[HSE06] TlLiZnS2 (I-4m2): computed smallest direct gap = 2.590 eV, hole mass (harmonic mean over directions) = 0.440 m_e
[HLE16] ordered RbMg0.5Cd0.5F3 (Fm-3m): mean electron mass = 0.82 m_e
[MN15] SnSi3 (P-4m2): computed band gap = 1.79 eV
[PBEsol] BaTiRuO6 (P-31m): volume = 14.5 Å³/atom
[r²SCAN] Mo3C2 (P4/mbm), same cell size and shape as Mo3B2: density of states within about 0.2 eV of the Fermi level = 0.749 states/eV per atom
[r²SCAN] ordered Ba0.5Ca1.5SnSb2 (C2), at 4 GPa: lattice constant a = 8.478 Å, lattice constant b = 9.122 Å, lattice constant c = 8.470 Å, density = 5.633 g/cm³, mean distance to the nearest neighbour = 3.111 Å, shortest distance from Ca to its first shell of neighbours = 3.198 Å
[LDA] Fe7Pd2 (P-3m1): net moment = 2.14 μB/atom
[HSE06] Mn3Ge (Pm-3m), uud spin arrangement (remark: doubtful: it includes the strain energy of another functional's geometry): energy relative to the parallel start = -250.4 meV per Mn atom
[PBEsol] MgTiNi4 (F-43m): energy of formation = -0.33 eV/atom
[M06-SX] Rb2LiAsF6 (Fm-3m), under uniaxial strain of -3.6% in the [001] direction, other dimensions fixed: computed band gap = 6.58 eV
[PBEsol] cubic GeS (Fm-3m): energy of formation = -0.27 eV/atom; vs observed: GeS (Pnma): formation enthalpy -69 kJ/mol (298 K)
[PBEsol] RbMgBiCl6 (P312): shear modulus (Hill average) = 6.11 GPa, Young's modulus (Hill average) = 16.20 GPa, elastic constant C11 = 32.18 GPa, elastic constant C12 = 18.09 GPa, elastic constant C13 = 10.83 GPa